Sr-Si co-doped wurtzite AlN with 8.33% Sr and 8.33% Si on the cation sites, stress-free, one quasi-random Al40Sr4Si4N48 cell, uniform polarization reversal through the layered hexagonal structure
functional: DFT (LDA)
remark: the same calculation in r2SCAN+rVV10 missed its lab check; real films switch at far lower fields
intrinsic coercive field from the path's steepest slope (forward): 33.4 MV/cm
intrinsic coercive field from the path's steepest slope (backward): 33.9 MV/cm

w-Al₀.₇₅Sc₀.₂₅N:(Si,C) with Si substituting 2.08% of cations and C substituting 2.08% of anions, stress-free, one quasi-random Al35Sc12SiCN47 cell, uniform polarization reversal through the layered hexagonal structure
functional: DFT (PBEsol)
remark: the same calculation in r2SCAN+rVV10 missed its lab check; real films switch at far lower fields
intrinsic coercive field from the path's steepest slope (forward): 13.2 MV/cm
intrinsic coercive field from the path's steepest slope (backward): 12.6 MV/cm

vacancy-compensated In-doped Pca2₁ ZrO₂, In on 6.25% of cation sites and vacancies on 1.56% of O sites, (111) film at -2% biaxial strain, one quasi-random Zr30In2O63 cell, uniform polarization reversal with oxygen crossing the cation planes, through Pbcm
functional: DFT (r2SCAN)
remark: the same calculation in r2SCAN+rVV10 missed its lab check; real films switch at far lower fields
intrinsic coercive field from the path's steepest slope (forward): 17.5 MV/cm
intrinsic coercive field from the path's steepest slope (backward): 14.1 MV/cm

Ba,W-codoped polar orthorhombic ZrO₂ (Pca2₁) with 3.12% Ba and 3.12% W on the cation sites, stress-free, one quasi-random Zr30BaWO64 cell, uniform polarization reversal with oxygen crossing the cation planes, through Pbcm
functional: DFT (PBEsol)
remark: the same calculation in r2SCAN+rVV10 missed its lab check; real films switch at far lower fields
intrinsic coercive field from the path's steepest slope (forward): 13.8 MV/cm
intrinsic coercive field from the path's steepest slope (backward): 16.1 MV/cm

Pca2₁ ZrO₂, (011) film at -3% biaxial strain, uniform polarization reversal through the tetragonal structure
functional: DFT (PBEsol)
remark: the same calculation in r2SCAN+rVV10 missed its lab check; real films switch at far lower fields
intrinsic coercive field from the path's steepest slope (forward): 8.8 MV/cm
intrinsic coercive field from the path's steepest slope (backward): 8.6 MV/cm

Sc,W-codoped polar orthorhombic Hf₀.₅Zr₀.₅O₂ (Pca2₁) with 12.5% Sc and 6.25% W on the cation sites, stress-free, one quasi-random Hf13Zr13Sc4W2O64 cell, uniform polarization reversal with oxygen crossing the cation planes, through Pbcm
functional: DFT (LDA)
remark: the same calculation in r2SCAN+rVV10 missed its lab check; real films switch at far lower fields
intrinsic coercive field from the path's steepest slope (forward): 17.9 MV/cm
intrinsic coercive field from the path's steepest slope (backward): 18.7 MV/cm

vacancy-compensated Gd-doped Pca2₁ HfO₂, Gd on 12.5% of cation sites and vacancies on 3.12% of O sites, (111) film at -2% biaxial strain, one quasi-random Hf28Gd4O62 cell, uniform polarization reversal with oxygen crossing the cation planes, through Pbcm
functional: DFT (PBEsol)
remark: the same calculation in r2SCAN+rVV10 missed its lab check; real films switch at far lower fields
intrinsic coercive field from the path's steepest slope (forward): 20.5 MV/cm
intrinsic coercive field from the path's steepest slope (backward): 28.1 MV/cm

Mg-Ti co-doped wurtzite GaN with 16.7% Mg and 16.7% Ti on the cation sites, (0001) film at -2% biaxial strain, one quasi-random Ga32Mg8Ti8N48 cell, uniform polarization reversal through the layered hexagonal structure
functional: DFT (LDA)
remark: the same calculation in r2SCAN+rVV10 missed its lab check; real films switch at far lower fields
intrinsic coercive field from the path's steepest slope (forward): 37.9 MV/cm
intrinsic coercive field from the path's steepest slope (backward): 37.1 MV/cm

Al- and H-doped o-ZrO₂ (Pca2₁), Al on 3.12% of cation sites and H on 1.56% of anion sites, stress-free, one quasi-random Zr31AlO63H cell, uniform polarization reversal through the tetragonal structure
functional: DFT (LDA)
remark: the same calculation in r2SCAN+rVV10 missed its lab check; real films switch at far lower fields
intrinsic coercive field from the path's steepest slope (forward): 9.9 MV/cm
intrinsic coercive field from the path's steepest slope (backward): 8.4 MV/cm

aluminum- and scandium-doped Pca2_1 Hf₀.₅Zr₀.₅O₂ with the two dopants on 3.12% and 3.12% of the cation sites respectively and 1.56% of the O sites vacant for charge compensation, stress-free, one quasi-random Hf15Zr15AlScO63 cell, uniform polarization reversal with the polar and spacer layers swapping roles
functional: DFT (PBEsol)
remark: the same calculation in r2SCAN+rVV10 missed its lab check; another path to the same state is lower; real films switch at far lower fields
intrinsic coercive field from the path's steepest slope (forward): 15.4 MV/cm
intrinsic coercive field from the path's steepest slope (backward): 11.3 MV/cm

Ca-Ti co-doped wurtzite AlN with 8.33% Ca and 8.33% Ti on the cation sites, (0001) film at +2% biaxial strain, one quasi-random Al40Ca4Ti4N48 cell, uniform polarization reversal through the layered hexagonal structure
functional: r²SCAN+rVV10
remark: this method missed its lab check; real films switch at far lower fields
intrinsic coercive field from the path's steepest slope (forward): 23.8 MV/cm
intrinsic coercive field from the path's steepest slope (backward): 22.4 MV/cm

polar orthorhombic (Pca21) HfO2 with S on 3.12% of the anion sites, stress-free, Hf32O62S2 cell, uniform polarization reversal with oxygen crossing the cation planes, through Pbcm
functional: DFT (LDA)
remark: the same calculation in r2SCAN+rVV10 missed its lab check; real films switch at far lower fields
intrinsic coercive field from the path's steepest slope (forward): 14.8 MV/cm
intrinsic coercive field from the path's steepest slope (backward): 14.7 MV/cm

polar orthorhombic (Pca21) ZrO2 with Y on 6.25% of the cation sites and Cl on 3.12% of the anion sites, stress-free, one quasi-random Zr30Y2O62Cl2 cell, uniform polarization reversal with oxygen crossing the cation planes, through Pbcm
functional: DFT (PBEsol)
remark: the same calculation in r2SCAN+rVV10 missed its lab check; real films switch at far lower fields
intrinsic coercive field from the path's steepest slope (forward): 12.7 MV/cm
intrinsic coercive field from the path's steepest slope (backward): 12.4 MV/cm

vacancy-compensated Sc-doped Pca2₁ HfO₂, Sc on 6.25% of cation sites and vacancies on 1.56% of O sites, (001) film at 0% biaxial strain, one quasi-random Hf30Sc2O63 cell, uniform polarization reversal with oxygen crossing the cation planes, through Pbcm
functional: DFT (r2SCAN)
remark: the same calculation in r2SCAN+rVV10 missed its lab check; real films switch at far lower fields
intrinsic coercive field from the path's steepest slope (forward): 19.1 MV/cm
intrinsic coercive field from the path's steepest slope (backward): 19.1 MV/cm

vacancy-compensated Gd-doped Pca2₁ HfO₂, Gd on 6.25% of cation sites and vacancies on 1.56% of O sites, (111) film at +2% biaxial strain, one quasi-random Hf30Gd2O63 cell, uniform polarization reversal with oxygen crossing the cation planes, through Pbcm
functional: r²SCAN+rVV10
remark: this method missed its lab check; real films switch at far lower fields
intrinsic coercive field from the path's steepest slope (forward): 19.8 MV/cm
intrinsic coercive field from the path's steepest slope (backward): 18.7 MV/cm

polar orthorhombic (Pca21) ZrO2 with Sr on 6.25% of the cation sites and Mo on 6.25% of the cation sites, stress-free, one quasi-random Zr28Sr2Mo2O64 cell, uniform polarization reversal with the polar and spacer layers swapping roles
functional: DFT (r2SCAN)
remark: the same calculation in r2SCAN+rVV10 missed its lab check; real films switch at far lower fields
intrinsic coercive field from the path's steepest slope (forward): 7.3 MV/cm
intrinsic coercive field from the path's steepest slope (backward): 5.2 MV/cm

polar orthorhombic (Pca21) ZrO2 with Sr on 6.25% of the cation sites and Nb on 12.5% of the cation sites, stress-free, one quasi-random Zr26Nb4Sr2O64 cell, uniform polarization reversal with the polar and spacer layers swapping roles
functional: r²SCAN+rVV10
remark: this method missed its lab check; real films switch at far lower fields
intrinsic coercive field from the path's steepest slope (forward): 5.8 MV/cm
intrinsic coercive field from the path's steepest slope (backward): 6.6 MV/cm

vacancy-compensated Sc-doped Pca2₁ HfO₂, Sc on 12.5% of cation sites and vacancies on 3.12% of O sites, (111) film at 0% biaxial strain, one quasi-random Hf28Sc4O62 cell, uniform polarization reversal through the tetragonal structure
functional: DFT (PBEsol)
remark: the same calculation in r2SCAN+rVV10 missed its lab check; the tetragonal structure is distorted; real films switch at far lower fields
intrinsic coercive field from the path's steepest slope (forward): 16.2 MV/cm
intrinsic coercive field from the path's steepest slope (backward): 7.9 MV/cm

vacancy-compensated Sr-doped Pca2₁ Hf₀.₅Zr₀.₅O₂, Sr on 3.12% of cation sites and vacancies on 1.56% of O sites, (001) film at +2% biaxial strain, one quasi-random Zr16Hf15SrO63 cell, uniform polarization reversal with the polar and spacer layers swapping roles
functional: DFT (r2SCAN)
remark: the same calculation in r2SCAN+rVV10 missed its lab check; real films switch at far lower fields
intrinsic coercive field from the path's steepest slope (forward): 17.2 MV/cm
intrinsic coercive field from the path's steepest slope (backward): 12.4 MV/cm

Al- and H-doped o-Hf₀.₅Zr₀.₅O₂ (Pca2₁), Al on 3.12% of cation sites and H on 1.56% of anion sites, stress-free, one quasi-random Zr16Hf15AlO63H cell, uniform polarization reversal through the tetragonal structure
functional: DFT (LDA)
remark: the same calculation in r2SCAN+rVV10 missed its lab check; real films switch at far lower fields
intrinsic coercive field from the path's steepest slope (forward): 13.7 MV/cm
intrinsic coercive field from the path's steepest slope (backward): 10.9 MV/cm

La,W-codoped polar orthorhombic ZrO₂ (Pca2₁) with 12.5% La and 6.25% W on the cation sites, stress-free, one quasi-random Zr26La4W2O64 cell, uniform polarization reversal with oxygen crossing the cation planes, through Pbcm
functional: DFT (PBEsol)
remark: the same calculation in r2SCAN+rVV10 missed its lab check; real films switch at far lower fields
intrinsic coercive field from the path's steepest slope (forward): 15.1 MV/cm
intrinsic coercive field from the path's steepest slope (backward): 18.4 MV/cm

Mg-Sn co-doped wurtzite GaN with 12.5% Mg and 12.5% Sn on the cation sites, stress-free, one quasi-random Ga36Mg6Sn6N48 cell, uniform polarization reversal through the layered hexagonal structure
functional: DFT (PBEsol)
remark: the same calculation in r2SCAN+rVV10 missed its lab check; real films switch at far lower fields
intrinsic coercive field from the path's steepest slope (forward): 31.7 MV/cm
intrinsic coercive field from the path's steepest slope (backward): 31.7 MV/cm

Sc- and Cl-doped o-ZrO₂ (Pca2₁), Sc on 6.25% of cation sites and Cl on 3.12% of anion sites, stress-free, one quasi-random Zr30Sc2O62Cl2 cell, uniform polarization reversal through the tetragonal structure
functional: r²SCAN+rVV10
remark: this method missed its lab check; real films switch at far lower fields
intrinsic coercive field from the path's steepest slope (forward): 11.6 MV/cm
intrinsic coercive field from the path's steepest slope (backward): 9.3 MV/cm

polar orthorhombic (Pca21) Hf0.5Zr0.5O2 with Al on 6.25% of the cation sites and H on 3.12% of the anion sites, stress-free, one quasi-random Hf15Zr15Al2O62H2 cell, uniform polarization reversal with the polar and spacer layers swapping roles
functional: DFT (PBEsol)
remark: the same calculation in r2SCAN+rVV10 missed its lab check; the saddle didn't fully converge; real films switch at far lower fields
intrinsic coercive field from the path's steepest slope (forward): 10.1 MV/cm
intrinsic coercive field from the path's steepest slope (backward): 6.3 MV/cm

polar orthorhombic (Pca21) ZrO2 with Ti on 12.5% of the cation sites, (001) film at -2% biaxial strain, one quasi-random Zr28Ti4O64 cell, uniform polarization reversal with the polar and spacer layers swapping roles
functional: DFT (PBEsol)
remark: the same calculation in r2SCAN+rVV10 missed its lab check; real films switch at far lower fields
intrinsic coercive field from the path's steepest slope (forward): 11.6 MV/cm
intrinsic coercive field from the path's steepest slope (backward): 11.2 MV/cm

polar orthorhombic (Pca21) ZrO2 with Sn on 6.25% of the cation sites, (001) film at +2% biaxial strain, one quasi-random Zr30Sn2O64 cell, uniform polarization reversal through the tetragonal structure
functional: r²SCAN+rVV10
remark: this method missed its lab check; the tetragonal structure is no minimum here, so the path may pass by others; real films switch at far lower fields
intrinsic coercive field from the path's steepest slope (forward): 8.1 MV/cm
intrinsic coercive field from the path's steepest slope (backward): 8.4 MV/cm

Ca-Zr co-doped wurtzite AlN with 8.33% Ca and 8.33% Zr on the cation sites, (0001) film at -1% biaxial strain, one quasi-random Al40Ca4Zr4N48 cell, uniform polarization reversal through the layered hexagonal structure
functional: DFT (PBEsol)
remark: the same calculation in r2SCAN+rVV10 missed its lab check; real films switch at far lower fields
intrinsic coercive field from the path's steepest slope (forward): 32.2 MV/cm
intrinsic coercive field from the path's steepest slope (backward): 30.9 MV/cm

vacancy-compensated La-doped Pca2₁ HfO₂, La on 6.25% of cation sites and vacancies on 1.56% of O sites, (111) film at +1% biaxial strain, one quasi-random Hf30La2O63 cell, uniform polarization reversal through the tetragonal structure
functional: r²SCAN+rVV10
remark: this method missed its lab check; real films switch at far lower fields
intrinsic coercive field from the path's steepest slope (forward): 12.7 MV/cm
intrinsic coercive field from the path's steepest slope (backward): 10.3 MV/cm

Mg-doped polar orthorhombic (Pca2_1) ZrO₂ with Mg on 3.12% of cation sites, compensating vacancies on 1.56% and uncompensated vacancies on 1.56% of the O sites, stress-free, one quasi-random Zr31MgO62 cell, uniform polarization reversal with oxygen crossing the cation planes, through Pbcm
functional: r²SCAN+rVV10
remark: this method missed its lab check; real films switch at far lower fields
intrinsic coercive field from the path's steepest slope (forward): 12.9 MV/cm
intrinsic coercive field from the path's steepest slope (backward): 12.6 MV/cm

Sr-Sn co-doped wurtzite AlN with 12.5% Sr and 12.5% Sn on the cation sites, stress-free, one quasi-random Al36Sr6Sn6N48 cell, uniform polarization reversal through the layered hexagonal structure
functional: DFT (LDA)
remark: the same calculation in r2SCAN+rVV10 missed its lab check; real films switch at far lower fields
intrinsic coercive field from the path's steepest slope (forward): 37.6 MV/cm
intrinsic coercive field from the path's steepest slope (backward): 39.2 MV/cm

polar orthorhombic (Pca21) ZrO2 with Sc on 12.5% of the cation sites and compensating vacancies on 3.12% of the O sites, (001) film at +2% biaxial strain, one quasi-random Zr28Sc4O62 cell, uniform polarization reversal with the polar and spacer layers swapping roles
functional: DFT (r2SCAN)
remark: the same calculation in r2SCAN+rVV10 missed its lab check; the polar phase is strongly distorted; real films switch at far lower fields
intrinsic coercive field from the path's steepest slope (forward): 4.1 MV/cm
intrinsic coercive field from the path's steepest slope (backward): 1.9 MV/cm

wurtzite ZnO with Ga on 4.17% of the cation sites and compensating vacancies on 2.08% of the cation sites, stress-free, one quasi-random Zn45Ga2O48 cell, uniform polarization reversal through the layered hexagonal structure
functional: DFT (r2SCAN)
remark: the same calculation in r2SCAN+rVV10 missed its lab check; real films switch at far lower fields
intrinsic coercive field from the path's steepest slope (forward): 17.9 MV/cm
intrinsic coercive field from the path's steepest slope (backward): 16.7 MV/cm